| formula | symmetry | case | functional | remark | substitution energy [eV] |
|---|---|---|---|---|---|
| cubic Mo1 Ni1 Si1 | No. 216 | Cu_{Ni} defect, 1 in every 8 substituted | rSCAN | doubtful: it includes the strain energy of another functional's geometry | 1.53 |
| orthorhombic ordered Zr0.25Ti0.75N | No. 65 | O_{N} defect (next to 5 Ti and 1 Zr), 1 in every 16 substituted | MACE-MPA-0 (machine-learned potential) | - | -1.79 |
| InGaN2 | P3m1 | O substituting for N (next to 1 Ga and 3 In), under +1% of biaxial strain in the (0001) plane (on the ordered crystal's own axes), 1 in 18 | PBE | doubtful: it includes the strain energy of another functional's geometry | -2.27 |
| cubic ruthenium | No. 225 | Ni_{Ru} defect, 1 in every 27 substituted | MACE-MPA-0 (machine-learned potential) | - | 0.19 |
| α-germanium telluride | No. 160 | As_{Te} defect, biaxial ε∥ = +1% on (0001), doping level 1/16 | PBEsol | - | 0.62 |
| 1T-SnSe2 | P-3m1 | S substituting for Se, 1 in 18 | LDA | doubtful: it includes the strain energy of another functional's geometry | -0.24 |
| K6Cl5Br | P2/m | Rb substituting for K (site 4 of 4), 1 in 12 | PBE | - | 0.04 |
| orthorhombic B2 Fe1 Ni1 | No. 38 | Ga_{Fe} defect, 1 in every 6 substituted | PBE | - | 2.59 |
| monoclinic ordered Ge0.6Si0.4 | No. 8 | Sn_{Ge} defect (site 6 of 6), 1 in every 18 substituted | PET-MAD-S 1.6 (machine-learned potential) | - | 0.50 |
| monoclinic Ge2 Si4 W3 | No. 12 | Al_{Si} defect (next to 2 Ge, 3 Si and 5 W), 1 in every 12 substituted | SevenNet-l3i5 (machine-learned potential) | - | -0.23 |
| tetragonal O6 Os2 Rb1 | No. 141 | Ru_{Os} defect, 1 in every 8 substituted | PBEsol | doubtful | 0.05 |
| TaNbC2 | P3m1 | Sn substituting for Ta, 1 in 9 | PBE | - | 3.10 |
| tetragonal Na2 O1 Sb2 Ti2 | No. 139 | Li_{Na} defect, 1 in every 10 substituted | SevenNet-0 (machine-learned potential) | - | -0.14 |
| tetragonal lithium thiogallate | No. 122 | Cl_{S} defect, 1 in every 16 substituted | PBE+D3(BJ) | doubtful: it includes the strain energy of another functional's geometry | 1.25 |
| orthorhombic In1 N3 Sc1 Y1 | No. 44 | Hf_{Y} defect, 1 in every 5 substituted | PBEsol | - | -0.09 |
| monoclinic ordered Ge0.375Si0.625 | No. 6 | P_{Si} defect (site 1 of 5), 1 in every 20 substituted | PBEsol | - | 0.34 |
| hexagonal S4 Ta1 W1 | No. 187 | La_{Ta} defect, 1 in every 4 substituted | PBE | doubtful: it includes the strain energy of another functional's geometry | 2.57 |
| monoclinic silica | No. 5 | As_{O} defect (site 3 of 5), 1 in every 16 substituted | PBE | doubtful: it includes the strain energy of another functional's geometry | 5.63 |
| TaNbN2 | P-6m2 | W substituting for Nb (site 1 of 2), 1 in 12 | PBEsol | - | 1.63 |
| zinc-blende gallium nitride | No. 216 | Sn_{Ga} defect, 1 in every 16 substituted | AM05 | doubtful: it includes the strain energy of another functional's geometry | 3.04 |
| Bi1 Sb3 Se6 | - | Sn_{Sb} defect (site 1 of 3) in a sheet, 1 in every 6 substituted | rev-vdW-DF2 | doubtful: it includes the strain energy of another functional's geometry | -0.11 |
| trigonal Cd1 S1 Se1 Zn1 | No. 156 | Cl_{Se} defect, 1 in every 9 substituted | PBE | doubtful: it includes the strain energy of another functional's geometry | 0.25 |
| hexagonal S4 W1 Zr1 | No. 187 | In_{Zr} defect, 1 in every 4 substituted | PBE+D3(BJ) | - | 3.90 |
| tetragonal Ga1 N3 Sc2 | No. 139 | Zr_{Ga} defect, 1 in every 5 substituted | MACE-MPA-0 (machine-learned potential) | - | -4.31 |
| Si2SnGe | Pmm2 | Al substituting for Si (next to 4 Sn), 1 in 12 | r2SCAN | - | 0.44 |
| orthorhombic ordered Ge0.25Si0.75O2 | No. 65 | P_{O} defect (site 1 of 3), 1 in every 16 substituted | SevenNet-l3i5 (machine-learned potential) | doubtful: it relaxed to a cell whose proportions differ from the given one's by over 8% | 8.15 |
| trigonal Ga4 In1 N6 Y1 | No. 156 | O_{N} defect (site 3 of 6), 1 in every 18 substituted | PBE | doubtful: it includes the strain energy of another functional's geometry | -1.72 |
| InGaAsSb | Pmm2 | Si substituting for Ga, 1 in 8 | PBE | - | 1.03 |
| trigonal As1 Ga4 P2 Sb1 | No. 156 | Se_{Sb} defect, 1 in every 4 substituted | MACE-MPA-0+D3(BJ) (machine-learned potential) | - | -0.93 |
| rhombohedral ordered Ge0.125Si0.875 | No. 146 | Al_{Ge} defect, 1 in every 4 substituted | LDA | doubtful: it includes the strain energy of another functional's geometry | 0.29 |
| monoclinic antimony pentoxide | No. 15 | As_{Sb} defect, 1 in every 8 substituted | PBE+D3(BJ) | doubtful: it includes the strain energy of another functional's geometry | 1.40 |
| Ga2Al5As5Sb2 | Cm | Be substituting for Al (site 1 of 5), 1 in 15 | r2SCAN | doubtful | 0.87 |